compound; symmetry; case; method; result
Hf₅IrBi₂; I4/mcm, #140; gap: HSE06; r²SCAN, with independent particles; "thickness for OD 3 at 193 nm 41 nm; index of refraction of the film at 193 nm 1.94; imaginary part of the film's refractive index at 193 nm 2.56"
Na2MgGa3F12; P-1; -; DFT-r2SCAN; calculated E_gap 0.00 eV